Within HSE06, the N_O defect in LaYSbO2 (space group I4mm) (1 out of 10) (remark: doubtful: it includes the strain energy of another functional's geometry) is found to have a substitution energy E_sub of 4.62 eV.
Ru substituting for Sb in a sheet of AgSbGa2S5 (1 in 4) was studied in PBEsol, where its substitution energy E_sub equals -0.47 eV.
The F_Cl defect in teepleite (Na2H4BO4Cl) (1 out of 4) was studied in SevenNet-l3i5 (machine-learned potential), where its substitution energy E_sub equals -1.51 eV.
Within r2SCAN, Li substituting for Ag in AgZn7Ga4 (space group P-3m1) (1 in 4) is found to have a substitution energy E_sub of -0.43 eV.
The Mo_Cu defect in Cu3N (space group Pm-3m) (1 out of 24) was studied in r2SCAN+rVV10, where its substitution energy E_sub equals 2.16 eV.
Within r2SCAN, the In_Si defect in wurtz-stannite Cu2FeSiS4 (1 out of 4) is found to have a substitution energy E_sub of 0.56 eV.
The S_Se defect (site 3 of 4) in AsSe2 (space group C2/m) (1 out of 24) was studied in PET-OMAD-S+D3(BJ) (machine-learned potential), where its substitution energy E_sub equals -0.18 eV.
Within LDA, the S_Se defect (site 3 of 5) in InGa7Te3Se5 (space group P3m1) (1 out of 15) (remark: doubtful: it includes the strain energy of another functional's geometry) is found to have a substitution energy E_sub of -0.21 eV.